Calculated properties

Al2MgGeN4 (space group Pmn2_1) was studied in MPB, on r2SCAN with the gap of HSE06, where its minimum pitch between two waveguides at 450 nm equals 745 nm.